Co3RhIn4 in Im-3m, double counting: fixed, bands: r2scan, kelvin: 600; r²SCAN+DMFT at 600 K with a fixed double counting, paramagnetic; PM-state E_gap (DMFT): 0.0 eV; largest dynamically screened local magnetic moment along a single axis in the paramagnetic phase (DMFT): 0.48 μB; largest DMFT instantaneous on-site magnetic moment (z component): 1.45 μB
Ta2MnCo3 in P63/mmc, (10-12) surface; r²SCAN+rVV10; surface energy per unit area: 3.1 J m⁻²
C4La2NiPt2Sc in No. 25; r2SCAN; ρ_calc: 8.49 g cm⁻³; formation energy with respect to competing phases: 90 meV atom⁻¹; cohesive energy Ec: 6.41 eV per atom; N(EF): 0.42 per eV per atom
AgNa7Pd4SeTe7 in No. 8; r2SCAN; average volume per atom: 26 Å³/atom